DFT results

WFe2 (P6_3/mmc, no. 194)
functional: r2SCAN meta-GGA
incompressibility: 228 GPa

La2Ni3P4 (P-4m2)
functional: r2SCAN meta-GGA
incompressibility: 125 GPa